Crystal  Space group  System  Method  Remark  Result
Si–N bond cleavage in the silicon oxynitride cluster model Si(OSiH3)2(NH2)-NHSiH3 by H2F3⁻ in aqueous solution  -  with 3 extra explicit water molecules and 1 M etchant, via an associative route  r2SCAN-D4/SMD//B3LYP-D4  this method missed its lab check  relative Gibbs energy of TS4 (Si-N bond breaking, 25 °C, separated reactants set to zero) -44.5 kJ/mol; G(product complex) − G(separated reactants) at 25 °C -108.9 kJ/mol
aqueous cleavage of the Si-O bond of Si(OH)2-O in the ring Si(OH)2O(Si(OH)2O) (a cluster model of strained SiO2) by HF with H3O⁺  -  microsolvated by 3 additional H2O, c(preassociated etchant) = 1 mol/L, associative path  ωB97M-V/SMD//B3LYP-D4  this method missed its lab check  electronic energy of the intermediate adduct with respect to the isolated reactants -81.8 kJ/mol
MoC  P-6m2  Cd migration by the vacancy mechanism, on Mo's site, paired with a vacancy of Mo  PBEsol on r2SCAN geometries  not checked against measurements; activation energies built on it missed their lab check  in-plane migration barrier, (001) plane 3.78 eV; upper-bound activation energy for migration in three dimensions 3.95 eV; highest saddle-point energy for solute jumps, relative to the most stable solute–vacancy pair 2.20 eV
amorphous InZnO_x (In/Zn = 5/1)  -  O atom (of those within 4 Å) whose 1s level changes most at an O vacancy (charge +2)  r2SCAN with half a core hole  such values missed their lab check; a learned potential made the glass; some sites aren't minima in HSE06; some sites include a lasting rearrangement of the glass  photon energy at which the O K-edge cross-section first reaches 0.25 Mb, averaged over the 8 sites bonded to 3 In and 1 Zn (1 eV broadening, calibrated to the measured ZnO peak) 531.13 eV; onset energy E_onset of the O K absorption edge at 0.25 Mb (average of the 13 sites with a first coordination shell of 4 In, 1 eV broadening, calibrated against the measured ZnO peak) 531.16 eV; center of gravity of the O K-edge absorption from 528 to 548 eV (mean of 34 sites, 1 eV broadening, energy scale calibrated to the measured ZnO peak) 538.23 eV; spectral centre of mass of the O K-edge absorption (528 to 548 eV, 1 eV smearing, calibrated using the measured peak of ZnO, minimum among 34 sites) 537.63 eV; max E_centroid across 34 sites for O K-edge XAS (528–548 eV, 1 eV broadening, calibrated on the measured ZnO peak) 538.85 eV; O K-edge NEXAFS centroid variability between sites (1 SD, n = 34) 0.28 eV
Ga2O3 with an amorphous structure  -  Ga atom (bonded to 5 O; to 4 O without the defect; 3.78 Å from the defect) at interstitial H (charge -1; as a hydroxyl; nearest metals Ga at 2.5 Å, Ga at 2.5 Å, Ga at 2.8 Å, Ga at 2.9 Å and Ga at 3.1 Å)  DFT (r2SCAN)  such values missed their lab check; a learned potential made the glass; metals trap two of the electrons  C_Q (e²qQ/h) of ⁷¹Ga 18.2 MHz; quadrupole asymmetry parameter η 0.84
amorphous oxide with a metal composition of In:Ga:Zn = 1:1:2  -  O atom (bonded to 2 In and 1 Ga at 1.84 to 2.13 Å), undefected host, quenched structure no. 7  r2SCAN with semicore states  such values missed their lab check; a learned potential made the glass  ¹⁷O NMR quadrupolar coupling parameter C_Q 5.12 MHz
amorphous GaZnO_x (Ga/Zn = 1/5)  -  Ga atom (bonded to 4 O; 3.62 Å from the defect) at an O vacancy holding one H (charge +1; as H on metal; the missing O was bonded to 2 Ga and 1 Zn; nearest metals Ga at 1.9 Å, Ga at 2.0 Å, Zn at 2.6 Å, Zn at 3.0 Å and Zn at 3.4 Å)  DFT (r2SCAN)  such values missed their lab check; a learned potential made the glass  C_Q (e²qQ/h) of ⁷¹Ga -15.8 MHz; quadrupole asymmetry parameter η 0.42
hydroxylated α-Al2O3(0001), with 15.3 bridging OH per nm²  -  band of the antisymmetric C-H stretch of CH3 bonded to Al (4 modes per cell) at the reacting site after the step O-SiMe3* + AlMe3 → O-AlMe2* + SiMe4 (earlier: SiMe3(NMe2) binds at O-H and loses NMe2 as HNMe2), 1.4 nm² cell  rev-vdW-DF2  the product may have lower forms  average length of the stretching bonds 1.106 Å
RhCl(PF3)2 adsorbed on O-precovered Rh(111) with 10.2 O atoms per nm²  -  cell cross-section 1.57 nm^2  r2SCAN+rVV10//rev-vdW-DF2  the same calculation in rev-vdW-DF2 missed its lab check on clean surfaces; it may split as it lands; the slab's lower magnetic state isn't used  change in adsorption energy relative to the clean surface (positive = weaker binding) 0.95 eV
amorphous Ga-Zn oxide (Ga:Zn = 5:1)  -  Ga atom (with a share of the trapped electrons; neighbours O at 1.86, 1.89 and 1.96 Å; nearest metal Ga at 2.49 Å; 1.52 Å from the defect) at an O vacancy (charge 0; the missing O was bonded to 3 Ga; nearest metals Ga at 1.5 Å, Ga at 1.7 Å, Ga at 2.4 Å, Ga at 3.1 Å and Ga at 3.4 Å)  HSE06 on r2SCAN geometries  such values missed their lab check; a learned potential made the glass  C_Q (e²qQ/h) of ⁷¹Ga 11.6 MHz; quadrupole asymmetry parameter η 0.30
cubic lanthanum sesquioxide  -  Mg_La, Wyckoff 8a site with 6 O neighbours, mean distance 2.45 Å, chemical potentials set to the elemental phases  r2SCAN with HSE06 band edges  not checked against measurements  formation energy ΔE_f with the Fermi level at the center of the bandgap 4.36 eV; equilibrium charge state for a mid-gap Fermi level -1 e
isolated Co atom on a WSe2 monolayer under 1.5% in-plane biaxial tensile strain  -  -  HSE06+D3(BJ)//r2SCAN+rVV10  the same calculation in r2SCAN+rVV10 missed its lab check on metal adatoms; the adatom is metastable, as it's lower once it enters or rearranges the surface  adatom adsorption energy E_ads (gas-phase atom as zero, negative if bound) -0.952 eV
adlayer of OH on Al/Cu-terminated η2-CuAl(001) (axes b < c < a)  -  cell cross-section 1.23 nm^2  RPBE//rev-vdW-DF2  not checked against measurements; the surface itself rearranges; may be far too high, as forms that rebuild the surface were set aside  average formation energy per adsorbate at a coverage of 10.6 nm⁻², relative to gas-phase H2O and H2 -0.92 eV
amorphous oxide with a metal composition of In:Ga:Zn = 2:1:3  -  O atom (bonded to 2 In and 1 Ga; to 3 In and 1 Ga without the defect; 1.82 Å from the defect) at interstitial H (charge +1; as a hydroxyl; nearest metals Zn at 2.4 Å, Ga at 2.4 Å, In at 2.4 Å, Zn at 2.6 Å and In at 2.7 Å)  DFT (r2SCAN)  such values missed their lab check; a learned potential made the glass; includes a lasting rearrangement of the glass  ¹⁷O NMR quadrupolar coupling parameter C_Q 4.55 MHz; quadrupole asymmetry parameter η 0.28
clean GaAs(110) surface after uptake of 13.3 O atoms/nm²  -  removal of one surface atom as GaO(g), 1.35 nm^2 surface supercell  HSE06//r2SCAN+rVV10  not checked against measurements; a rebuilt layer, which a real surface needn't reach; an upper bound  removal energy of the most easily removed site found, with surface species providing any ligands 5.42 eV
substitutional nitrogen (N_O) with additional hydrogen near the a-Al2O3/a-InGaZnO4 heterointerface  -  2.5 Å into the a-InGaZnO4 from interface 1  DFT (r2SCAN)  one site in one model; the glass itself may hold the carrier; the passivant doesn't stay bonded at the defect; includes a wider rearrangement of the stack; an unsure charge correction; the same calculation in HSE06 missed its lab check  thermodynamic transition level ε(+6/0) relative to the valence band maximum of amorphous InGaZnO4 1.06 eV
cyclo[CCHCHCHCH] adsorbed on Al-terminated γ-TiAl(110) precovered with 15.3 Al per nm²  -  cell cross-section 1.37 nm^2  rev-vdW-DF2  -  nearest-neighbour C_ads–Al_surf distance 2.00 Å; d_max(C-C) within the adsorbate 1.44 Å; d(C–H) in the adsorbate 1.09 Å
adatom of vanadium on free-standing monolayer 2H-WS2  -  -  rev-vdW-DF2  -  thermodynamically stable charge state with the Fermi level at mid-gap 0.00 e
bixbyite diindium trioxide  No. 206  Ti_In-Ga_In, charge +1, on the In site with 6 O at 2.13 to 2.23 Å, atom: Ga with 5 O at 1.97 to 2.06 Å, part of the defect  DFT (r2SCAN)  -  Ga Bader charge q (ground state) 1.93 e
c-elemental silicon  -  Ni_i-Se_Si, most stable configuration of each charge state  hybrid DFT (HSE06)  it may have changed its form  charge transition level ε(+1/0) relative to the VBM at -2% biaxial strain in the (001) plane, most favorable defect orientation 0.540 eV
amorphous oxide with a metal composition of In:Ga:Zn = 1:2:1  -  Zn atom (neighbours O at 1.94, 1.96 and 2.01 Å; H at 1.78 Å; nearest metal In at 2.86 Å; 1.78 Å from the defect) at an O vacancy with one H 3.4 Å away (charge 0; as H on metal; the missing O was bonded to 1 In, 2 Ga and 1 Zn; the metals nearest to the vacant site are In at 1.8 Å, Zn at 2.0 Å, Ga at 2.5 Å, Ga at 3.2 Å and Ga at 3.3 Å)  DFT (r2SCAN)  not checked against measurements; a learned potential made the glass; the isotropic part lacks core polarization; this form is never the stable one in HSE06  isotropic ⁶⁷Zn hyperfine coupling constant 21.2 MHz; smallest-magnitude principal value of the ⁶⁷Zn hyperfine tensor 13.2 MHz; ⁶⁷Zn hyperfine coupling A_yy (intermediate-magnitude principal value) 14.8 MHz; largest-magnitude ⁶⁷Zn A-tensor principal component 35.5 MHz
TaN/o-Hf0.5Zr0.5O2/TaN stack in short circuit ((001)-oriented Pca2_1 film, Ta-terminated (111) electrodes)  -  8 cation planes thick, ordered alloy, rock-salt TaN strained to fit the film, abrupt single-domain model, polarization counted from cubic fluorite, with 1/2 O added and 1/2 H added for each outermost cation at its top interface, polarized toward the top interface, planes counted from the interface that the polarization points away from  r2SCAN+rVV10  not checked against measurements; an electrode reconstructed  average cation Bader charge in cation layer 1 2.30 e; average cation Bader charge in cation layer 2 2.66 e; average cation Bader charge in cation layer 3 2.67 e; average cation Bader charge in cation layer 4 2.67 e; average cation Bader charge in cation layer 5 2.67 e; average cation Bader charge in cation layer 6 2.67 e
amorphous oxide with a metal composition of In:Ga:Zn = 2:3:1  -  O atom (bonded to 2 In and 1 Ga; 2.18 Å from the defect) at interstitial H (charge +1; as a hydroxyl; nearest metals Ga at 2.4 Å, Ga at 2.5 Å, Ga at 2.9 Å, Ga at 2.9 Å and In at 3.4 Å)  DFT (r2SCAN)  such values missed their lab check; a learned potential made the glass  ¹⁷O NMR quadrupolar coupling parameter C_Q 3.50 MHz; quadrupole asymmetry parameter η 0.81
reaction of H3O⁺(aq) with the MoO3 model cluster MoO2(OH)-OMoO2OH that hydrolyzes the Mo–O bond  -  1 extra explicit H2O, 1 M etchant, hydrolysis  ωB97M-V/SMD//B3LYP-D4  this method missed its lab check; rough, as its top isn't a saddle; the metal has fewer neighbors than in many solids, so may react far more easily than its film; the metal may hold too few waters; with so few waters the barrier may be far off; ωB97M-V's barriers on metals are below measured ones; forms with a further bridge, which can be much lower, were left out  Gibbs free energy barrier at 25 °C (largest rise from the reactants or any preceding minimum) 54.1 kJ/mol; log10 of the Eyring rate constant per bond (s⁻¹) at 25 °C and 1 M etchant 3.3
m-ZrO2 (001) slab in vacuum (P21/c, 6 cation layers)  -  2×1 cell, bare, doped with 1 N for O and 1 F for O per 54 Å² cell, dopants in the second cation layer  r2SCAN+rVV10  this method missed its lab check  segregation energy E_seg relative to the slab center (negative = favorable) -0.052 eV per N
pristine Cu(111)  -  C atom (bonded to 2 H and C, and to 3 Cu of the surface) of intact adsorbed C2H5, coverage = 1.14/nm2  r2SCAN ΔSCF on r2SCAN+rVV10 geometries  -  E_B(C 1s) (E_F = 0, calibrated to one experimental line) 283.67 eV
hafnium zirconate  No. 2  Al_i, ordered alloy, under the most favorable growth conditions for the defect, Δμ_Al = -0.49 eV relative to the elemental phase  r2SCAN with HSE06 band edges  a lower state may be missing; not checked against measurements  energy of formation for net charge 0 with the electron chemical potential at the VBM 4.88 eV; energy of formation for net charge -1 with the electron chemical potential at the VBM 9.94 eV
titanium(III) nitride  No. 225  Os diffusion by exchange with a vacancy, substitutional on the Ti site, paired with V_Ti  DFT (r2SCAN)  -  Bader atomic charge of osmium in the transition-state configuration 1.02 e; μ(Os) at the transition state 0 μB; saddle-point relaxation volume 4.3 Å^3; minimum Os-N distance at the transition state 2.08 Å; minimum Os-Ti distance at the transition state 2.45 Å
monoclinic hafnium(IV) oxide  -  Cu_i-In_Hf, charge +1, spin 1/2, about C1 symmetry, nucleus: O with 1 Cu at 1.91 Å, 2 Hf at 2.09 to 2.18 Å and 1 In at 2.24 Å, 1.91 Å from the atom with the most spin  hybrid DFT (HSE06)  -  p-orbital spin population in the atom's PAW sphere 0.071 electrons
a-InGaZnO4 (low density, 4.75 g/cc)  -  O vacancy holding one H (charge 0; as H on metal; the missing O was bonded to 3 In; nearest metals In at 2.2 Å, In at 2.3 Å, In at 2.4 Å, Zn at 3.2 Å and In at 3.7 Å)  DFT (r2SCAN)  not checked against measurements; a learned potential made the glass; it may ionize in a larger cell; this form is never the stable one in HSE06  standard deviation σ of the entire In, Ga and H hyperfine pattern in ESR 50.0 mT; second-moment width √M_2 of the full In, Ga and H ESR hyperfine envelope omitting the nucleus with the largest share of M_2 19.0 mT; spin delocalization (participation ratio, fraction of the ~170-atom cell) 0.034
amorphous oxide with a metal composition of In:Ga:Zn = 3:1:1  -  O atom (bonded to 2 In, 1 Ga and 1 Zn at 1.80 to 2.23 Å), undefected host, quenched structure no. 7  LAK on r2SCAN geometries  such values missed their lab check; a learned potential made the glass  ¹⁷O NMR quadrupolar coupling parameter C_Q -3.36 MHz
gas-phase conversion of ReCl5 to Re(SiCl3)Cl4 via silylation by SiHCl3 with release of HCl  -  -  ωB97X-D3(BJ)  an atom bridges the metal and another atom in the product  length of the newly formed Re–Si bond in the first product 2.43 Å; MBO of the newly formed Re–Si bond in product 1 0.90; Hirshfeld atomic charge of rhenium in product 1 0.31 e